First-principles data

With r2SCAN meta-GGA, we obtain for Ca4Au5Ge3 (space group Cm) a D(E_F) of 0.35 per eV per atom.